Computed values

Compound & Space group & System & Method & Result \\
\hline
Na2CdSTe & P3m1 & (11-20) surface, 4.6 Å film & N12-SX & calculated energy gap 2.84 eV \\
Mn3Fe & - & (0001) film, about 12 Å thick ({0001} on the underlying hexagonal axes), with Sn for the outermost Fe & DFT-HSE06 & density of states N(E) averaged over approximately EF ± 0.2 eV 0.555 states/eV per atom \\